Computed values

Within r²SCAN, Er₃Co₄Ga₄ in I4̄3m (remark: 4f moments left out) is found to have a maximum atomic magnetic moment μ_max of 1.15 Bohr magnetons, a net magnetization of 0.00 T, a magnitude of the spin polarisation of the Fermi-level density of states of 0.00 % and an energy gain of the FM state over the most stable alternative spin configuration of -27 meV per magnetic atom. Within r²SCAN, BaB₃C₂N in Pmma is found to have a bulk modulus of 117 GPa.